Computed values

r2SCAN+rVV10 gives CsRbSe in P4/nmm, no. 129 a ΔE_f of -1.3 eV atom⁻¹. r²SCAN predicts that MgZr5In3 in P6_3/mcm, no. 193 has a ΔE_f of -0.3 eV atom⁻¹. r2SCAN+rVV10 gives MoRhP in Pnma, no. 62 a ΔE_f of -0.7 eV atom⁻¹. r²SCAN gives MgAl2S4 in R-3m, no. 166 a ΔE_f of -1.4 eV atom⁻¹.